Computed values

1. zinc disulfate [P1̄]: PBEsol mean atomic volume 13.6 Å^3/atom
2. BaPb₂O₃ (barium lead oxide) [C2/c], pressurized to 2 GPa: MS1 mean atomic volume 21.0 Å^3/atom
3. AgPSe [Pnma], +1.6% biaxial strain in (001), no Poisson relaxation: r2SCAN average DOS within approximately ±0.4 eV of the Fermi level 0.125 states/eV per atom, energy relative to the unstrained structure 3.849 meV per atom, mean in-plane stress σ∥ (positive = tensile) 1.694 GPa
4. C₂H₈AtN [C2/m]: HSE06+D3 mean atomic volume 11.8 Å^3/atom
5. Cd2PbSiAs4 [I-42m]: GAM (remark: doubtful: it includes the strain energy of another functional's geometry) ΔEf 0.09 eV atom⁻¹
6. ordered Cd₀.₁₂₅Hg₀.₃₇₅Zn₀.₅S [P3m1]: r2SCAN+rVV10 calculated Eg^dir 0.658 eV
7. ScInO₃ (scandium indium oxide) [R3̄]: MACE-MPA-0 (machine-learned potential) wavenumber of the lowest-lying optical phonon at the Brillouin zone centre (negative if imaginary) 116.2 cm⁻¹
8. FeBi2O6 [Pnnm], at 20 GPa: LDA+U net magnetization 0.42 Bohr magnetons per atom
9. SbInO3 [Pnma], +3.6% shear strain between [010] and [001]: HSE06 calculated Eg^dir 3.033 eV, energy relative to the unstrained structure 4.492 meV per atom, stress in shear 2.972 GPa
10. Sc₄CSeS₂ [Cccm]: PET-OMAD-S (machine-learned potential) ΔEf -1.58 eV atom⁻¹
11. Sc₅GaN₆ (scandium gallium nitride) [C2/m], (001)-plane biaxial strain: +3%: PBEsol mean in-plane stress σ∥ (positive = tensile) 13.07 GPa
12. V2OF5 [C2]: r2SCAN net magnetization 0.38 Bohr magnetons per atom